DFT results

| Crystal | System | Functional | Remark | Passivation reaction energy (negative if exothermic) exchanging atoms with rhombohedral Sb and graphite (Fermi level at mid-gap of 4H-SiC) [eV] |
|---|---|---|---|---|
| C dangling bond (backed by three C, a C on a Si site of the top layer) with Sb in place of the C near the interface of SiO2 on the polar faces of 4H-SiC (model 4) | depth 1.1 Å in the 4H-SiC, SiO2 on Si-face (0001), interface 1 | r²SCAN | one site in one model; not checked against measurements | -2.03 |